First-principles data

r2SCAN+SOC run on BaRhPt2Ga4 (R-3m), neutral Pt vacancy, 32-atom cell, from the pure elements (remark: doubtful: it includes the strain energy of another functional's geometry) finished: formation energy E_f = 1.96 eV
HSE06 hybrid DFT run on (11-20) Ag4Al3 surface (R3m, no. 160), 4.4 Å thin film finished: calculated bandgap = 0.00 eV